Calculated properties

crystal & symmetry & case & theory & remark & result \\
\hline
NaRbSe & P4/nmm, #129 & - & B1WC & - & calculated lowest direct band-gap energy E_dir 2.978 eV \\
Cu4PtLa & F-43m, #216 & - & vdW-DF3-opt1 & - & formation energy -0.32 eV atom⁻¹ \\
LuNbS3O & C2 & - & DFT (r2SCAN) & doubtful & static dielectric constant ε0 43.8 \\
Rh2LiGe & Immm, #71 & - & DFT (r2SCAN) & - & DOS within ~0.4 eV of EF 0.257 states/eV per atom \\
Al2PtTi & P4/mmm, #123 & in the TiCuAl2 lattice & mBEEF & - & DOS within ~0.2 eV of EF 0.461 states/eV per atom; average vF 5.156 10⁵ m/s \\
Ag2PtPdSr2Ge4 & C222, #21 & - & MACE-MPA-0 (machine-learned potential) & - & vt (polycrystal) 1.797 km s⁻¹; Debye temperature from elastic constants 217.1 K \\
Cs4CuBr3 & Cmmm & - & DFT (r2SCAN) & - & formation energy -1.44 eV atom⁻¹ \\
AuTa & Cmme, #67 & - & DFT (r2SCAN) & - & volume 17.6 A^3/atom \\
Cd3SSe2 & P3m1, #156 & - & hybrid DFT (HSE06) & - & formation energy -0.75 eV atom⁻¹ \\
HgHCl & P1, #1 & - & optB88-vdW & - & lowest zone-center optical phonon frequency (negative if imaginary) 28.64 1/cm \\
Ba2CaSnSe3S & Pm & - & hybrid DFT (HSE06) & - & calculated Eg 2.21 eV \\
PbAs2Te4 & R-3m, #166 & - & r2SCAN+rVV10 & - & volume 29.7 A^3/atom \\